alpha-NbO2 (I41/a, No. 88); DFT-HSE06; computed band gap: 1.46 eV [observed: band gap = 0.88 eV]
Ag8In (I4/mmm); DFT-r2SCAN (remark: doubtful); density of states within about 0.2 eV of the Fermi level: 0.288 states/eV per atom
MgZnSe2 (R3m, No. 160), (10-10) in-plane biaxial strain of +1.6%; DFT (LDA); hole mass (harmonic mean over directions): 0.325 m_e
LaOs2Zn2C (P4/mmm); OFR2; formation energy: -0.22 eV/atom
Pb3SnCd2Se6 (P-3m1, No. 164); DFT-PBEsol; volume: 25.9 Å³/atom
davemaoite (CaSiO3) (Pm-3m, No. 221); DFT-PBEsol; computed smallest direct gap: 5.095 eV
HfVO4 (I41md, No. 109), +0.5% [100] uniaxial strain; DFT-PBEsol; magnetic moment: 0.17 μB/atom
HfNbSe4 (P-3m1); DFT-r2SCAN; computed band gap: 0.00 eV